MACE-MPA-0 (machine-learned potential) predicts that intermetallic Cr<sub>2</sub>Pt<sub>2</sub>AgAu<sub>3</sub> [Fmmm] has a lowest optical phonon frequency at Γ (imaginary shown as negative) of 58.20 cm⁻¹.
DFT-LDA gives the hafnium indium carbide Hf<sub>2</sub>In<sub>2</sub>C [R-3m] a density of states within about 0.2 eV of the Fermi energy of 0.384 states/eV per atom.
PET-OMat-S (machine-learned potential) predicts that intermetallic MgTiZn [P4/nmm] has a lowest optical phonon frequency at Γ (imaginary shown as negative) of 103.4 cm⁻¹.
MACE-MPA-0 (machine-learned potential) gives intermetallic VFeCoGa [P4<sub>2</sub>/mmc] a volume of 12 Å3/atom.